Pt₆CrZr (P4/mmm, No. 123) (on the lattice of VCrPt6) was studied in PBEsol, where its electronic density of states near the Fermi level (within about 0.2 eV) equals 0.922 states/eV per atom, its spin polarization P close to the Fermi level equals 57.82 %, its highest spin magnetic moment among all atomic sites equals 2.806 Bohr magnetons, its MAE density (easy axis if positive) equals 0.118 MJ/m³ and its M_orb for the most magnetic atomic species equals 0.126 Bohr magnetons.

Rh3IrAl4 (P4/mmm) was studied in vdW-DF-cx, where its electronic density of states near the Fermi level (within about 0.2 eV) equals 0.306 states/eV per atom.

Within r²SCAN, NpCuSbO (P4/nmm) is found to have an electronic density of states near the Fermi level (within about 0.2 eV) of 0.742 states/eV per atom, a spin polarization P close to the Fermi level of 74.42 % and a highest spin magnetic moment among all atomic sites of 3.469 Bohr magnetons.

Within PBEsol, HgCaGe (P6₃/mmc, No. 194) is found to have an electronic density of states near the Fermi level (within about 0.2 eV) of 0.157 states/eV per atom.

Within PBEsol, Fe₄Mn (C2/m, No. 12) (+3.6% biaxial strain in the (001) plane, other dimensions held) is found to have an electronic density of states near the Fermi level (within about 0.2 eV) of 0.919 states/eV per atom, a spin polarization P close to the Fermi level of 40.79 %, a highest spin magnetic moment among all atomic sites of 2.324 Bohr magnetons, an elastic strain energy of 43.05 meV/atom and a half-trace of the in-plane stress tensor (compression negative) of 16.38 GPa.

Within BLYP, AlRh₆Zr (P4/mmm, No. 123) (+2% biaxial strain in the (001) plane) is found to have an electronic density of states near the Fermi level (within about 0.2 eV) of 0.799 states/eV per atom.

Ni₃Pt₃Fe₂ (Cm, No. 8) was studied in HSE06, where its electronic density of states near the Fermi level (within about 0.2 eV) equals 0.363 states/eV per atom, its spin polarization P close to the Fermi level equals -27.13 % and its highest spin magnetic moment among all atomic sites equals 3.476 Bohr magnetons.

Within MVS, La₂MgN (P6₃/mmc, No. 194) (remark: doubtful) is found to have an electronic density of states near the Fermi level (within about 0.2 eV) of 0.867 states/eV per atom.